Simulation summary

r2SCAN predicts that tetragonal AlMn<sub>3</sub> [I4/mmm] has a density of states within about 0.2 eV of the Fermi level of 0.563 states/eV per atom, a mean Fermi velocity of 2.929 10⁵ m/s, a spin polarisation near the Fermi level of -71.27 % and a largest spin moment on one atom of 3.661 μB.